With PET-OMAD-S (machine-learned potential), we obtain for TiSn3S4Se4 (Cm) (+1.5% uniaxial strain along [100]) a strain-induced change in total energy of 1.008 meV atom⁻¹ and a σ$_{uniaxial}$ (tensile > 0) of 0.913 GPa.